DFT results

| Formula | Space group | Case | Functional | Remark | Formation energy E_f [eV] |
|---|---|---|---|---|---|
| Cd5ZnTe6 | Pm, #6 | neutral vacancy on the Cd sublattice (VCd) (site 4 of 5), 24-atom simulation cell, with respect to the elemental phases | HSE06 | doubtful: it includes the strain energy of another functional's geometry | 3.46 |
| Lu2Te3 | R-3 | neutral Te vacancy, 30-atom cell, Te-rich | HSE06 | doubtful: it includes the strain energy of another functional's geometry | 4.15 |
| Ca2In8Ga | P4/mmm, #123 | neutral C interstitial defect (C(i)), 33-atom simulation cell, with respect to the elemental phases | MACE-MPA-0 (machine-learned potential) | - | 2.44 |
| ordered Sc0.5In0.25Al0.25N | P4/mmm, #123 | neutral vacancy on the Sc sublattice (VSc), 32-atom simulation cell, with respect to the elemental phases | HSE06 | doubtful: it includes the strain energy of another functional's geometry | 10.73 |
| La5CoSn | P4/mmm | neutral Sn-on-Co antisite, 28-atom cell, from the pure elements | r2SCAN | - | -1.81 |
| Ca5Si2Bi | Fmmm, #69 | neutral antisite Bi on the Ca sublattice (BiCa) (9-fold site), 32-atom simulation cell, with respect to the elemental phases | LDA | doubtful: it includes the strain energy of another functional's geometry | 1.06 |
| Cu6SnO8 | Fm-3m, #225 | neutral vacancy on the Cu sublattice (VCu), 30-atom simulation cell, with respect to the elemental phases | SevenNet-l3i5 (machine-learned potential) | - | 1.39 |
| Hf6VSb2 | P31m | neutral C interstitial, 27-atom cell, from the pure elements | MACE-MPA-0 (machine-learned potential) | - | -0.94 |
| Rh5Ni2 | I4/mmm, #139 | neutral antisite Ni on the Rh sublattice (NiRh) (site 3 of 3), 35-atom supercell, Rh-rich conditions | r2SCAN+rVV10 | doubtful: it includes the strain energy of another functional's geometry | 0.03 |
| Nb2IrRh | P4/mmm, #123 | neutral antisite Nb on the Ir sublattice (NbIr), 32-atom simulation cell, with respect to the elemental phases | HSE06 | doubtful: it includes the strain energy of another functional's geometry | 1.61 |
| Co1 Na2 Se2 | Ibam | neutral Co antisite on the Na site, relative to the pure elements, supercell of 30 atoms | PBEsol | not the ground state | 2.51 |
| La5Ga4Al | P4/mmm | neutral Ga vacancy (site 1 of 2), 40-atom cell, from the pure elements | PBEsol | - | 1.40 |
| MgPtAl | Pnma, #62 | neutral vacancy on the Pt sublattice (VPt), 24-atom simulation cell, with respect to the elemental phases | vdW-DF-cx | doubtful: it includes the strain energy of another functional's geometry | 2.95 |
| La4Zn2In | R-3m, #166 | neutral antisite La on the Zn sublattice (LaZn), 28-atom simulation cell, with respect to the elemental phases | r2SCAN | - | 1.12 |
| Ba2Pd3AgSb4 | P-4m2, #115 | neutral B interstitial defect (B(i)), 30-atom simulation cell, with respect to the elemental phases | HSE06 | doubtful: it includes the strain energy of another functional's geometry | 1.64 |
| ScAl2N3 | P3m1 | neutral Al vacancy (site 1 of 4), 48-atom cell, from the pure elements | PET-OMat-S (machine-learned potential) | - | 8.21 |
| SrCa5Ag6 | P2/m, #10 | neutral vacancy on the Ca sublattice (VCa) (site 2 of 3), 24-atom simulation cell, with respect to the elemental phases | MACE-MPA-0 (machine-learned potential) | - | 1.10 |
| Ta4V2C3 | P3m1 | neutral V interstitial, 36-atom cell, from the pure elements | r2SCAN | doubtful | 4.81 |
| MnO | R-3m | neutral Mn vacancy, under -3.6% of biaxial strain in the (0001) plane, 28-atom cell, O-rich | LDA | doubtful: it includes the strain energy of another functional's geometry | -3.22 |
| LaZnSi | P6_3/mmc, #194 | neutral Si self-interstitial (Si(i)), 36-atom simulation cell, with respect to the elemental phases | r2SCAN | - | 1.07 |
| Ta2WMo2Si3 | C2/c, #15 | neutral antisite Mo on the Si sublattice (MoSi) (next to 4 Mo, 2 Si and 4 Ta), 32-atom simulation cell, with respect to the elemental phases | PBEsol | - | 3.11 |
| Sc2PBi | R-3m | neutral H interstitial, 28-atom cell, from the pure elements | MACE-MPA-0 (machine-learned potential) | - | 0.42 |
| Ca2Al2Se5 | P-3m1, #164 | neutral Se self-interstitial (Se(i)), 36-atom simulation cell, with respect to the elemental phases | r2SCAN+D4 | doubtful: it includes the strain energy of another functional's geometry | 1.49 |
| Pd5CdP | P4/mmm, #123 | neutral N interstitial defect (N(i)), 28-atom simulation cell, with respect to the elemental phases | SCAN+rVV10 | doubtful: it includes the strain energy of another functional's geometry | 1.94 |
| TiV2Sn | P4_2/mmc, #131 | neutral antisite vanadium on the Ti sublattice, 32-atom simulation cell, with respect to the elemental phases | PBEsol | - | 0.17 |
| SrPdZnGe2 | I-4m2, #119 | neutral Sr self-interstitial (Sr(i)), 25-atom simulation cell, with respect to the elemental phases | HSE06 | doubtful: it includes the strain energy of another functional's geometry | 3.83 |
| In3GaS3Se3 | R3 | neutral S vacancy, 40-atom cell, from the pure elements | rMS-RPBEl | doubtful: it includes the strain energy of another functional's geometry | 1.51 |
| MgLa2Y | P4mm | neutral La-on-Mg antisite, 32-atom cell, from the pure elements | LDA | doubtful: it includes the strain energy of another functional's geometry | 0.62 |
| In2GaN3 | C222_1, #20 | neutral vacancy on the N sublattice (VN) (next to 2 Ga and 2 In), 24-atom simulation cell, with respect to the elemental phases | MACE-MPA-0 (machine-learned potential) | - | 1.83 |
| NaTlS3 | Cm, #8 | neutral antisite Na on the Tl sublattice (NaTl), 30-atom simulation cell, with respect to the elemental phases | r2SCAN+SOC | doubtful: it includes the strain energy of another functional's geometry | -1.47 |
| GaAlNP | P3m1 | neutral Ga vacancy, 36-atom cell, from the pure elements | LDA | doubtful: it includes the strain energy of another functional's geometry | 3.27 |
| NaCaLuH6 | P-6, #174 | neutral antisite Na on the Lu sublattice (NaLu), 54-atom simulation cell, with respect to the elemental phases | optB88-vdW | doubtful: it includes the strain energy of another functional's geometry | 6.69 |